crystal & space group & method & result \\
\hline
Zr2ZnN & R-3m, no. 166 & DFT-r2SCAN & electron occupation of the 4d subshell per zirconium atom 2.9; zirconium 4d band centre (filled states only, Fermi level at zero) -2.57 eV; electron occupation of the 3d subshell per zinc atom 9.9; zinc 3d band centre (filled states only, Fermi level at zero) -7.04 eV; electron occupation of the 2p subshell per nitrogen atom 4.1; nitrogen 2p band centre (filled states only, Fermi level at zero) -5.23 eV \\
TiNbPt2 & Cmmm, no. 65 & DFT-r2SCAN & electron occupation of the 3d subshell per titanium atom 2.8; titanium 3d band centre (filled states only, Fermi level at zero) -2.02 eV; electron occupation of the 4d subshell per niobium atom 4.3; niobium 4d band centre (filled states only, Fermi level at zero) -2.64 eV; electron occupation of the 5d subshell per platinum atom 8.8; platinum 5d band centre (filled states only, Fermi level at zero) -4.20 eV \\
W6Mo5Cr & P-1, no. 2 & DFT-r2SCAN & electron occupation of the 5d subshell per tungsten atom 4.9; tungsten 5d band centre (filled states only, Fermi level at zero) -3.14 eV; electron occupation of the 4d subshell per molybdenum atom 5.2; molybdenum 4d band centre (filled states only, Fermi level at zero) -3.06 eV; electron occupation of the 3d subshell per chromium atom 5.1; chromium 3d band centre (filled states only, Fermi level at zero) -2.15 eV \\
Ca4Ag3Ga & P4/mmm, no. 123 & DFT-r2SCAN & electron occupation of the 4d subshell per silver atom 9.9; silver 4d band centre (filled states only, Fermi level at zero) -4.97 eV; electron occupation of the 4s subshell per gallium atom 1.7; gallium 4s band centre (filled states only, Fermi level at zero) -5.78 eV; electron occupation of the 4p subshell per gallium atom 3.0; gallium 4p band centre (filled states only, Fermi level at zero) -1.32 eV \\
Y2UO6 & Immm, no. 71 & DFT-r2SCAN & electron occupation of the 2p subshell per oxygen atom 4.7; band center ε_2p − E_VBM of occupied O states -2.15 eV \\
BaCuSnSb & Cmcm & r2SCAN+rVV10 & electron occupation of the 5p subshell per barium atom 6.0; barium 5p band centre (filled states only, Fermi level at zero) -13.71 eV; electron occupation of the 3d subshell per copper atom 9.8; copper 3d band centre (filled states only, Fermi level at zero) -3.23 eV; electron occupation of the 5s subshell per tin atom 1.6; tin 5s band centre (filled states only, Fermi level at zero) -7.15 eV \\
Sc2Ni2BiSb & Pm, no. 6 & DFT-r2SCAN & electron occupation of the 6p subshell per bismuth atom 3.9; band center ε_6p − E_VBM of occupied Bi states -3.50 eV; electron occupation of the 5s subshell per antimony atom 1.6; band center ε_5s − E_VBM of occupied Sb states -10.32 eV; electron occupation of the 5p subshell per antimony atom 3.9; band center ε_5p − E_VBM of occupied Sb states -3.69 eV \\
Rb3KZn2F9 & P-3m1, no. 164 & DFT-r2SCAN & electron occupation of the 4p subshell per rubidium atom 6.0; rubidium 4p band centre (filled states only, Fermi level at zero) -7.69 eV; electron occupation of the 3p subshell per potassium atom 6.0; potassium 3p band centre (filled states only, Fermi level at zero) -9.90 eV; electron occupation of the 3d subshell per zinc atom 9.8; zinc 3d band centre (filled states only, Fermi level at zero) -4.07 eV \\
Cu2GeF6 & P42/mnm, no. 136 & DFT-r2SCAN & electron occupation of the 2p subshell per fluorine atom 5.6; fluorine 2p band centre (filled states only, Fermi level at zero) -7.06 eV \\
Mg14MnSn & Amm2, no. 38 & DFT-r2SCAN & electron occupation of the 3d subshell per manganese atom 5.6; manganese 3d band centre (filled states only, Fermi level at zero) -3.51 eV; electron occupation of the 5s subshell per tin atom 1.8; tin 5s band centre (filled states only, Fermi level at zero) -7.59 eV; electron occupation of the 5p subshell per tin atom 4.1; tin 5p band centre (filled states only, Fermi level at zero) -3.06 eV \\
C2H8Fe2N8O7S4 & P-1 & r2SCAN+rVV10 & electron occupation of the 3d subshell per iron atom 6.4; band center ε_3d − E_VBM of occupied Fe states -1.94 eV; electron occupation of the 2p subshell per carbon atom 1.9; band center ε_2p − E_VBM of occupied C states -6.46 eV; electron occupation of the 2p subshell per oxygen atom 4.3; band center ε_2p − E_VBM of occupied O states -5.23 eV \\
K2Ga2Sb2O7 & P-3m1, no. 164 & DFT-r2SCAN & electron occupation of the 3p subshell per potassium atom 6.0; band center ε_3p − E_VBM of occupied K states -11.75 eV; electron occupation of the 4s subshell per gallium atom 0.5; band center ε_4s − E_VBM of occupied Ga states -5.53 eV; electron occupation of the 4p subshell per gallium atom 0.8; band center ε_4p − E_VBM of occupied Ga states -3.15 eV \\
Mn11Pd21 & P4/mmm, no. 123 & DFT-r2SCAN & electron occupation of the 3d subshell per manganese atom 5.4; manganese 3d band centre (filled states only, Fermi level at zero) -3.18 eV; electron occupation of the 4d subshell per palladium atom 9.4; palladium 4d band centre (filled states only, Fermi level at zero) -2.76 eV \\
LiBaGaN2 & C2/m, no. 12 & DFT-r2SCAN & electron occupation of the 5p subshell per barium atom 5.9; band center ε_5p − E_VBM of occupied Ba states -12.57 eV; electron occupation of the 4s subshell per gallium atom 0.9; band center ε_4s − E_VBM of occupied Ga states -7.21 eV; electron occupation of the 4p subshell per gallium atom 1.1; band center ε_4p − E_VBM of occupied Ga states -3.04 eV \\
Ca8N4S & F-43m, no. 216 & DFT-r2SCAN & electron occupation of the 2p subshell per nitrogen atom 4.9; band center ε_2p − E_VBM of occupied N states -1.87 eV; electron occupation of the 3p subshell per sulfur atom 5.4; band center ε_3p − E_VBM of occupied S states -3.70 eV \\
ordered Rb0.5K0.5Te & P-62m, no. 189 & r2SCAN+rVV10 & electron occupation of the 5p subshell per tellurium atom 4.8; band center ε_5p − E_VBM of occupied Te states -1.55 eV \\
C15H10CdO6 & P2/c, no. 13 & r2SCAN+rVV10 & electron occupation of the 2p subshell per oxygen atom 4.8; band center ε_2p − E_VBM of occupied O states -3.50 eV \\
BaIrSbO6 & P312 & DFT-r2SCAN & electron occupation of the 5p subshell per antimony atom 1.0; band center ε_5p − E_VBM of occupied Sb states -5.71 eV; electron occupation of the 2p subshell per oxygen atom 5.0; band center ε_2p − E_VBM of occupied O states -3.77 eV \\
Na6BeO4 & P63mc, no. 186 & DFT-r2SCAN & electron occupation of the 2p subshell per oxygen atom 5.3; band center ε_2p − E_VBM of occupied O states -1.00 eV \\
Tl2MgGeCl6 & R-3, no. 148 & r2SCAN+rVV10 & electron occupation of the 6s subshell per thallium atom 2.0; band center ε_6s − E_VBM of occupied Tl states -3.31 eV; electron occupation of the 6p subshell per thallium atom 0.7; electron occupation of the 4s subshell per germanium atom 2.0; band center ε_4s − E_VBM of occupied Ge states -5.35 eV; electron occupation of the 4p subshell per germanium atom 1.4 \\
Sc4GaPSe2 & P2/m, no. 10 & DFT-r2SCAN & electron occupation of the 3p subshell per phosphorus atom 4.1; phosphorus 3p band centre (filled states only, Fermi level at zero) -3.19 eV; electron occupation of the 4p subshell per selenium atom 4.8; selenium 4p band centre (filled states only, Fermi level at zero) -4.44 eV \\
apatite-type Pb5V3O12Cl & - & DFT-r2SCAN & electron occupation of the 2p subshell per oxygen atom 4.8; band center ε_2p − E_VBM of occupied O states -2.57 eV; electron occupation of the 3p subshell per chlorine atom 5.5; band center ε_3p − E_VBM of occupied Cl states -1.70 eV \\
CaAu2Zn2Ga & P-3m1, no. 164 & DFT-r2SCAN & electron occupation of the 5d subshell per gold atom 9.7; gold 5d band centre (filled states only, Fermi level at zero) -5.11 eV; electron occupation of the 3d subshell per zinc atom 10; zinc 3d band centre (filled states only, Fermi level at zero) -7.76 eV; electron occupation of the 4s subshell per gallium atom 1.6; gallium 4s band centre (filled states only, Fermi level at zero) -6.30 eV \\
PdB2S4O16 & P-1 & r2SCAN+rVV10 & electron occupation of the 2p subshell per oxygen atom 4.6; band center ε_2p − E_VBM of occupied O states -4.49 eV \\
Tl3AgMn2Cl9 & P-3m1 & r2SCAN+U+rVV10 & electron occupation of the 6s subshell per thallium atom 2.0; thallium 6s band centre (filled states only, Fermi level at zero) -3.94 eV; electron occupation of the 6p subshell per thallium atom 0.7; electron occupation of the 4d subshell per silver atom 9.7; silver 4d band centre (filled states only, Fermi level at zero) -3.04 eV; electron occupation of the 3d subshell per manganese atom 5.1 \\
Ba4SiAt4 & C2/m, no. 12 & r2SCAN+rVV10 & electron occupation of the 5p subshell per barium atom 6.0; band center ε_5p − E_VBM of occupied Ba states -14.06 eV; electron occupation of the 3p subshell per silicon atom 4.5; band center ε_3p − E_VBM of occupied Si states -0.33 eV; electron occupation of the 6p subshell per astatine atom 5.7; band center ε_6p − E_VBM of occupied At states -3.72 eV \\
Ni5Pt & Cm, no. 8 & DFT-r2SCAN & electron occupation of the 3d subshell per nickel atom 8.8; nickel 3d band centre (filled states only, Fermi level at zero) -2.20 eV; electron occupation of the 5d subshell per platinum atom 9.0; platinum 5d band centre (filled states only, Fermi level at zero) -4.14 eV \\
Zr2S & Pnnm & DFT-r2SCAN & electron occupation of the 4d subshell per zirconium atom 3.2; zirconium 4d band centre (filled states only, Fermi level at zero) -2.05 eV; electron occupation of the 3p subshell per sulfur atom 4.4; sulfur 3p band centre (filled states only, Fermi level at zero) -5.83 eV \\
Hf3Ni3PdAs4 & Pm, no. 6 & DFT-r2SCAN & electron occupation of the 4s subshell per arsenic atom 1.5; arsenic 4s band centre (filled states only, Fermi level at zero) -12.36 eV; electron occupation of the 4p subshell per arsenic atom 3.8; arsenic 4p band centre (filled states only, Fermi level at zero) -4.55 eV \\
LaIrF6 & P-31c, no. 163 & DFT-r2SCAN & electron occupation of the 5d subshell per lanthanum atom 0.8; band center ε_5d − E_VBM of occupied La states -5.59 eV; electron occupation of the 4f subshell per lanthanum atom 0.2; band center ε_4f − E_VBM of occupied La states -4.57 eV; electron occupation of the 5d subshell per iridium atom 6.9; band center ε_5d − E_VBM of occupied Ir states -1.71 eV \\
La2Zn4In3Ga & P-4m2, no. 115 & DFT-r2SCAN & electron occupation of the 5d subshell per lanthanum atom 2.4; lanthanum 5d band centre (filled states only, Fermi level at zero) -2.05 eV; electron occupation of the 4f subshell per lanthanum atom 0.1; lanthanum 4f band centre (filled states only, Fermi level at zero) -1.38 eV; electron occupation of the 3d subshell per zinc atom 9.9; zinc 3d band centre (filled states only, Fermi level at zero) -7.56 eV \\
CuInHfSe3 & Cmcm, no. 63 & DFT-r2SCAN & electron occupation of the 3d subshell per copper atom 9.7; band center ε_3d − E_VBM of occupied Cu states -2.53 eV; electron occupation of the 5s subshell per indium atom 1.9; band center ε_5s − E_VBM of occupied In states -3.48 eV; electron occupation of the 5p subshell per indium atom 1.0; electron occupation of the 5d subshell per hafnium atom 2.8 \\